Calculations on Pnma Ca2SiO4(010) on Pbcn Rh2O3(100) with r2SCAN+rVV10 with HSE06 band edges yield a valence band offset ΔE_v (positive if lower in Rh2O3) of -1.55 eV and a conduction band offset ΔE_c (positive if lower in Rh2O3) of 1.81 eV.
With r2SCAN+rVV10 with HSE06 band edges, we obtain for the FeGa3(001)/Ba3In2O6(001) interface a valence band offset ΔE_v (positive if lower in Ba3In2O6) of 1.50 eV and a conduction band offset ΔE_c (positive if lower in Ba3In2O6) of 0.30 eV.